Formula & Symmetry & Case & Method & Remark & Result \\
\hline
Sr$_3$SSe$_2$ & P-3m1 & (11-20)-oriented surface, 4.3 Å film & DFT-HSE06 & - & surface energy γ 0.65 J m⁻² \\
Bi$_3$Sb$_2$Se & C2/m & - & r2SCAN+rVV10 & - & volume 30.4 A^3/atom \\
C14 WBe$_2$ & - & neutral beryllium-site vacancy ($\mathrm{V_{Be}}$) (site 1 of 2), 36-atom cell, W-rich & rSCAN & doubtful: it includes the strain energy of another functional's geometry & formation energy 2.52 eV \\
In7AsSb6 & Cm & Pb substituting for In (site 7 of 7), 1 in 21 & vdW-DF2 & doubtful: it includes the strain energy of another functional's geometry & ΔE$_{sub}$ 0.62 eV \\
Cr$_2$O$_3$ (chromium(III) oxide) & Immm & (010)-oriented surface, 5.8 Å film & PBEsol+SOC & not the ground state & maximum site-projected spin moment 2.867 μB; largest orbital moment magnitude on any atom 0.044 μB \\
PbCdZn2Se4 & I-4 & (100) surface, 12.2 Å film & HISS & doubtful: the cells may differ in a second way, such as a distortion that only some of them made, so their differences needn't come from the stated change & computed energy band gap 1.81 eV \\
V$_2$Ti$_2$C$_3$ & C2/m & (010)-oriented surface, 4.5 Å film & DFT-r2SCAN & - & WF 3.47 eV \\
Ti$_6$As$_2$O & C2/m & - & DFT-r2SCAN & - & D(E) averaged from about 0.4 eV below to about 0.4 eV above E$_F$ 0.668 states/eV per atom \\
Zr$_4$HfC$_4$ & I4/m & (100)-oriented surface, 11.1 Å film & DFT-r2SCAN & - & nearest-neighbor distance averaged over all atoms 2.211 Å; geometric slab thickness excluding atomic radii 10.25 Å; smallest interatomic separation 2.086 Å \\
AuNiPt$_4$ & P4/mmm & (110)-oriented surface, 7.8 Å film & HSEsol & - & net magnetization 0.34 μB per atom \\
ordered Sn$_{0.375}$Si$_{0.125}$Ge$_{0.5}$ & Pmm2 & indium incorporated on the tin sublattice ($\mathrm{In_{Sn}}$) (next to 2 Ge and 2 Sn), 1 in 12 & DFT-PBEsol & - & D(E) averaged from about 0.4 eV below to about 0.4 eV above E$_F$ 0.135 states/eV per atom \\
SnNb$_4$C$_2$P & P-6m2 & (11-20)-oriented surface, 8.1 Å film & DFT-HSE06 & - & D(E) averaged from about 0.2 eV below to about 0.2 eV above E$_F$ 0.451 states/eV per atom \\